Calculated properties

Formula & Space group & Functional & Result \\
\hline
Cu3S2F2 & P21/c & DFT-HSE06 & size of the largest magnetic moment inside any copper atomic sphere 0.65 Bohr magnetons \\
Ni2Fe3Sb(PO4)6 & R3, rhombohedral & DFT-HSE06 & size of the largest magnetic moment inside any iron atomic sphere 4.07 Bohr magnetons; size of the largest magnetic moment inside any nickel atomic sphere 1.77 Bohr magnetons \\
sodium aluminum chromium oxide Na4AlCr3O8 & R-3m, rhombohedral & DFT-HSE06 & size of the largest magnetic moment inside any chromium atomic sphere 2.47 Bohr magnetons \\
La3Ti3O8Se2 & P21/m, monoclinic & DFT-HSE06 & size of the largest magnetic moment inside any titanium atomic sphere 0.65 Bohr magnetons \\